Computed values

compound, functional, remark, step-down hop rate per path at 25 °C [s⁻¹], step-down hop rate per path at 100 °C [s⁻¹], step-down hop rate per path at 250 °C [s⁻¹], step-down hop rate per path at 400 °C [s⁻¹]
"W/Ag(100), single adatom at a close-packed step", transition-state theory on r²SCAN+rVV10, "this method missed its lab check on barriers; the adatom is metastable, as it's lower once it enters or rearranges the surface", 0.0017, 1.9, 5600, 480000
a single Ag adatom at an A step (with a square microfacet) of Co(0001), transition-state theory on RPBE, the same calculation in r2SCAN+rVV10 missed its lab check on barriers, 370000, 7.2e+06, 2.1e+08, 1.4e+09
isolated Ir adatom at an Cu-alloyed A-type step edge on Ir(111) (Cu in alternate edge sites), transition-state theory on r²SCAN+rVV10, this method missed its lab check on barriers; the added element's arrangement is assumed, 1.8e-07, 0.0012, 30, 8000
"Ru/W(110), single adatom at a close-packed step", transition-state theory on r²SCAN+rVV10, this method missed its lab check on barriers; the slab's magnetism may be an artefact, 3.6e-14, 5.5e-09, 0.0044, 8.4
"a single Ru adatom at a B step (with a triangular microfacet), with Cu in every third site of its edge, of Ru(0001)", transition-state theory on PBEsol, the same calculation in r2SCAN+rVV10 missed its lab check on barriers; functionals disagree on its spin; the added element's arrangement is assumed, 0.039, 24, 35000, 2e+06
"W/Cu(100), single adatom at a close-packed step", transition-state theory on RPBE with r²SCAN+rVV10's prefactor, "the same calculation in r2SCAN+rVV10 missed its lab check on barriers; the adatom is metastable, as it's lower once it enters or rearranges the surface; functionals disagree on its spin", 5.7e-06, 0.021, 250, 44000
a single Ni adatom at an A step (with a square microfacet) of Ni(111), transition-state theory on r²SCAN+rVV10 with RPBE's prefactor, this method missed its lab check on barriers, 1200, 88000, 1.2e+07, 1.9e+08
"single Rh adatom at an Mg-substituted B-type step of Rh(111), with every second edge atom replaced by Mg", transition-state theory on RPBE with PBEsol's prefactor, "the same calculation in r2SCAN+rVV10 missed its lab check on barriers; the adatom is metastable, as it's lower once it enters or rearranges the surface; the added element's arrangement is assumed", 1.6e-05, 0.046, 410, 64000
a single W adatom at a close-packed step of Mo(110), transition-state theory on RPBE with r²SCAN+rVV10's prefactor, the same calculation in r2SCAN+rVV10 missed its lab check on barriers, 2.9e-17, 1.8e-11, 7.3e-05, 0.34
a single W adatom at a B step (with a triangular microfacet) of Pt(111), transition-state theory on RPBE with PBEsol's prefactor, "the same calculation in r2SCAN+rVV10 missed its lab check on barriers; the adatom is metastable, as it's lower once it enters or rearranges the surface", 3.6e-09, 6.2e-05, 4.2, 2000
a single Cu adatom at a close-packed step of Al(100), transition-state theory on RPBE with r²SCAN+rVV10's prefactor, the same calculation in r2SCAN+rVV10 missed its lab check on barriers, 0.0030, 3.4, 10000, 900000
"one adsorbed Pd atom at an A-type step (square, {100}-like step face) on Pd(111)", transition-state theory on r²SCAN+rVV10 with PBEsol's prefactor, this method missed its lab check on barriers; the slab's magnetism may be an artefact, 5.6, 1200, 530000, 1.5e+07